{"formula": "Sc₂CF₂", "sg": "R3̄m, #166", "case": "atomically thin sheet, 2 monolayers", "xc": "r2SCAN+D3(BJ)", "ionization potential [eV]": 5.05}
{"formula": "In₃GaSe₂S₂", "sg": "Pm, #6", "case": "atomically thin sheet, number of layers: 1", "xc": "rev-vdW-DF2", "remark": "doubtful", "ionization potential [eV]": 6.37}
{"formula": "In₅GaP₆", "sg": "C2, #5", "case": "(100) surface, d_slab = 18.5 Å", "xc": "r2SCAN+D3(BJ)", "ionization potential [eV]": 5.36}
{"formula": "BaAgBiTe₃", "sg": "P2₁/m, #11", "case": "(010) surface, d_slab = 9.0 Å", "xc": "HLE16", "ionization potential [eV]": 5.83}
{"formula": "CuBO2", "sg": "I-42d", "case": "(110) surface, 9.1 Å film", "xc": "r2SCAN+D3(BJ)-ATM", "ionization potential [eV]": 5.02}
{"formula": "BaPtTe", "sg": "P6₃/mmc, #194", "case": "(112̄0) surface, d_slab = 6.9 Å", "xc": "HSE12", "ionization potential [eV]": 3.98}
{"formula": "AuGaS₂", "sg": "R3̄m, #166", "case": "(112̄0) surface, d_slab = 3.6 Å", "xc": "optB88-vdW", "ionization potential [eV]": 6.39}
{"formula": "ordered Zr₀.₅Ti₀.₅I₂", "case": "Nb atom occupying a Zr lattice site (Nb_Zr) in a sheet, 1 out of 6", "xc": "r²SCAN", "ionization potential [eV]": 3.99}
{"formula": "CsHgTlCl₆", "sg": "P312, #149", "case": "(112̄0) surface, d_slab = 3.4 Å", "xc": "GGA-PBEsol", "ionization potential [eV]": 7.18}
{"formula": "PbSn₄Se₅", "sg": "C2/m, #12", "case": "(100) surface, d_slab = 6.1 Å", "xc": "SG4", "remark": "doubtful: the cells may differ in a second way, such as a distortion that only some of them made, so their differences needn't come from the stated change", "ionization potential [eV]": 4.66}
{"formula": "ZnGeN2", "sg": "I-42d", "case": "(110) surface, 4.8 Å film", "xc": "HSEsol", "ionization potential [eV]": 6.49}
{"formula": "Sb2SSeTe", "case": "neutral S vacancy (site 1 of 2) in a sheet, 20-atom cell", "xc": "GGA-PBEsol", "ionization potential [eV]": 4.44}
{"formula": "namansilite (NaMnSi₂O₆)", "case": "(110) surface, d_slab = 12.6 Å", "xc": "BLYP", "ionization potential [eV]": 4.97}
{"formula": "Pt3Se4Te2", "case": "sheet", "xc": "DFT-LDA", "remark": "doubtful", "ionization potential [eV]": 5.21}
{"formula": "Al2TeSe4", "sg": "I4/m", "case": "(100) surface, 11.2 Å film", "xc": "DFT-LDA", "ionization potential [eV]": 5.78}
{"formula": "InGa₄PAs₄", "sg": "R3m, #160", "case": "(112̄0) surface, d_slab = 4.0 Å", "xc": "HSE", "ionization potential [eV]": 5.72}